[PBEsol] rhombohedral B₅PAs₃Sb (R3m): volume = 14.0 Å³ per atom
[SCAN+rVV10] tetragonal MoPt₃ (I4/mmm): density of states within about 0.2 eV of the Fermi level = 0.678 states/eV per atom, mean Fermi velocity = 4.837 10⁵ m/s
[AM05] Ba2SrNSb (P4/mmm) (remark: without LO-TO splitting): highest zone-center phonon frequency = 137 cm⁻¹
[MACE-MPA-0 (machine-learned potential)] triclinic SnZrSiGeO₇ (P1): shear modulus (Hill average) = 49.62 GPa, Young's modulus (Hill average) = 127.4 GPa, Poisson's ratio (Hill average) = 0.284, longitudinal speed of sound in a polycrystal = 5.957 km/s, transverse speed of sound in a polycrystal = 3.273 km/s, elastic Debye temperature = 453.1 K
[r²SCAN] monoclinic La₆As₂SbP₃ (C2/m): volume = 29.7 Å³ per atom
[HSE06] SrEuIr4Ge4 (Cmmm): longitudinal speed of sound in a polycrystal = 4.355 km/s, transverse speed of sound in a polycrystal = 2.638 km/s, elastic Debye temperature = 327.0 K
[r2SCAN+D3(BJ)] cubic Ca₃AsBr₃ (Pm3̄m): formation energy = -2.19 eV per atom
[r²SCAN] rhombohedral In₂Ga₂SbN₅ (R3m): density of states within about 0.2 eV of the Fermi level = 0.328 states/eV per atom
[mBEEF] Cs3TeO4H (P-43m): hole mass (harmonic mean over directions) = 0.859 m_e
[HISS] HfSi (Cmcm) (remark: doubtful): mean Fermi velocity = 6.137 10⁵ m/s
[HISS] C49 TiSi₂, -2% biaxial strain in the (100) plane: density of states within about 0.2 eV of the Fermi level = 0.184 states/eV per atom, energy relative to the unstrained cell = 11.25 meV/atom, mean in-plane stress, positive in tension = -6.715 GPa
[PET-OMat-S (machine-learned potential)] tetragonal TiPt₂ (I4/mmm) (remark: doubtful: the cell is unstable against strain in DFT): elastic constant C44 = 75.54 GPa, Poisson's ratio (Hill average) = 0.420
[r2SCAN+SOC] monoclinic Ti₂TaNbCu₈ (C2/m), +1% biaxial strain in the (010) plane: density of states within about 0.4 eV of the Fermi level = 0.422 states/eV per atom
[HISS] tetragonal VAu₂ (I4/mmm) (remark: not the ground state; doubtful): lowest optical phonon at the zone centre (negative if imaginary) = 100.9 cm⁻¹
[PBEsol] trigonal Sn₇Ge₄Si (P3m1), +2.4% biaxial strain in the (0001) plane: density of states within about 0.4 eV of the Fermi level = 0.139 states/eV per atom, energy relative to the unstrained cell = 10.21 meV/atom, mean in-plane stress, positive in tension = 2.257 GPa
[SevenNet-l3i5 (machine-learned potential)] tetragonal KRbO (P4/nmm): lowest optical phonon at the zone centre (negative if imaginary) = -53.99 cm⁻¹